First-principles data

When TiZr3O8 (P-43m) (+0.8% biaxial strain in the (001) plane) is calculated with DFT-r2SCAN, the average volume per atom is 11.0 A^3/atom. When SnHf2S3Se3 (R3) (on the lattice of Hf2TiS3Se3) is calculated with r²SCAN+rVV10, the mean distance to the closest neighbouring atom is 2.560 Å and the ⟨d⟩ from the Sn site to its 6 NNs is 2.624 Å. We ran r²SCAN+D3(BJ) on VNbMgO2F8 (Cm) (remark: without LO-TO splitting) and found that its maximum zone-center phonon frequency (no LO-TO splitting) is 1123 1/cm. When MgZrCuAg (F-43m) is calculated with DFT (LDA), the density of electronic states g(E) within roughly 0.2 eV on either side of the Fermi level is 0.461 states/eV per atom and the mean magnitude of the group velocity on the Fermi surface is 4.751 10⁵ m/s. When Cd3ZnS4 (Pm-3m) is calculated with DFT-r2SCAN (remark: doubtful: the cell and its end members may not have kept one structure), the mixing energy relative to CdS and ZnS in the Fm-3m structure is 40.18 meV per atom. We ran LAK on BiHgRbBrCl5 (P1) and found that its computed band-gap energy is 3.43 eV. We ran DFT-PBEsol on yavapaiite-type BaGeP2O8 (C2/m) and found that its lowest optical phonon frequency at Γ (imaginary shown as negative) is 71.25 1/cm. When PtTi2HfS8 (C2/m) is calculated with DFT-PBEsol, the B0 is 46 GPa. We ran PET-OMat-S (machine-learned potential) on SnPt2Rh (P4/mmm) (+1.2% uniaxial strain along [110]) and found that its average volume per atom is 16.3 A^3/atom. When In2Au2ZrScMg2 (P-4m2) is calculated with DFT-PBEsol (remark: without LO-TO splitting), the maximum zone-center phonon frequency (no LO-TO splitting) is 252 1/cm. When PoTe3Cl4 (Cm) is calculated with rev-vdW-DF2, the computed band-gap energy is 0.59 eV. We ran SG4 on ZnNiBa (P-6m2) and found that its average volume per atom is 23.7 A^3/atom. When Al2Ta (P4/nmm) is calculated with WC, the ΔHf is 0.29 eV atom⁻¹. When SnGe2N4 (Imma) (+0.5% biaxial strain in the (010) plane) is calculated with DFT-r2SCAN, the lowest optical phonon frequency at Γ (imaginary shown as negative) is 108.5 1/cm, the lattice thermal conductivity at room temperature, averaged over x, y and z is 24.91 W/mK and the mean κ_lat of the monoisotopic crystal at room temperature is 25.91 W/mK. When YAl2Ga2N5 (R3m) (on the lattice of ScAl2Ga2N5) is calculated with DD-r²SCANH, the computed band-gap energy is 3.88 eV. When Al4CuCoTi4 (Amm2) is calculated with PBEsol+DMFT, the long-time d-shell moment in the paramagnet (maximum over sites) is 0.281 Bohr magnetons, the max. instantaneous d moment is 1.658 Bohr magnetons and the quasiparticle mass renormalisation is 1.315. We ran evGW0@r²SCAN on ZnCa2O3 (Pnma) and found that its computed band-gap energy is 5.12 eV. We ran DFT-r2SCAN on NiPdLaP2 (I-4m2) and found that its average volume per atom is 16.5 A^3/atom. We ran rigid-ion Morse (force field) on Zr2SrBaO6 (P-6m2) (remark: doubtful: the cell and its end members may not have kept one structure) and found that its mixing energy relative to BaZrO3 and SrZrO3 in the P63/mmc structure is 2.361 meV per atom. We ran HSEsol on Cu3AgCl4 (I-42m) (+1.6% biaxial strain in the (001) plane, other dimensions held) and found that its computed band-gap energy is 2.08 eV. When NiO2F2 (P-1) (+2.4% uniaxial strain along [010]) is calculated with r²SCAN+rVV10, the average volume per atom is 10.9 A^3/atom. When TiZrN (Cmmm) is calculated with DFT (LDA), the density of electronic states g(E) within roughly 0.4 eV on either side of the Fermi level is 0.573 states/eV per atom. We ran SG4 on Rb2SiSe3 (P-1) and found that its me* is 0.90 m0. When ZrTlLiF6 (P312) (+3% biaxial strain in the (0001) plane, other dimensions held) is calculated with PBEsol0, the computed band-gap energy is 7.65 eV. When TaHfVC3 (P-3m1) is calculated with TM, the density of electronic states g(E) within roughly 0.4 eV on either side of the Fermi level is 0.335 states/eV per atom. When RhHgF6 (R-3) is calculated with SevenNet-l3i5 (machine-learned potential), the ΔHf is -1.51 eV atom⁻¹. When In4Al2AsP5 (P3m1) is calculated with DFT-r2SCAN, the ρ is 4.224 g/cm³, the mean distance to the closest neighbouring atom is 2.468 Å, the lattice parameter along the a axis is 4.094 Å, the c lattice constant is 20.12 Å and the ⟨d⟩ from the P site to its 4 NNs is 2.497 Å. When GaNbO4 (C2/m) is calculated with DFT-HSE06 (remark: doubtful: it includes the strain energy of another functional's geometry), the ΔHf is -2.49 eV atom⁻¹. We ran DFT-r2SCAN on PbSnTi6 (Amm2) and found that its average volume per atom is 18.1 A^3/atom. When CaNb2O6 (C2/m) (+1% biaxial strain in the (001) plane) is calculated with BEEF-vdW, the computed band-gap energy is 3.74 eV. We ran DFT-PBEsol on Ga2Rb2SeTe3 (C2) and found that its computed Eg (direct) is 1.403 eV. We ran optPBE-vdW on Cd2HgSe3 (Cc) (+1.5% biaxial strain in the (001) plane) and found that its average volume per atom is 31.0 A^3/atom.